DFT (PBEsol) predicts that HfCu (R-3m) has an energy of formation of 0.18 eV per atom.